Simulation summary

Task: estimate the r2SCAN result for PtSnSe (Pca21).
Answer: average on-site force constant of Pt 206 N/m, average on-site force constant of Sn 177 N/m and average on-site force constant of Se 150 N/m